Computed values

Within r2SCAN, P substituting for Si at the Σ11 (113)[1-10] symmetric tilt grain boundary in fluorite NiSi2 (substituting on the most compressed Si site, one solute atom per 0.72 nm²) (remark: not checked against measurements) is found to have a ΔE_seg from a substitutional site in bulk NiSi2 (negative = attractive) of 0.12 eV.